Calculated properties

Within r2SCAN+rVV10, intermetallic TaRhCo4 (No. 216) is found to have a density of states within about 0.2 eV of the Fermi level of 1.038 states/eV per atom, a spin polarisation near the Fermi level of -56.00 % and a largest spin moment on one atom of 1.858 μB.
Sc2SeO (R-3m) was studied in AM05, where its density of states within about 0.2 eV of the Fermi level equals 0.198 states/eV per atom and its mean Fermi velocity equals 2.704 10⁵ m/s.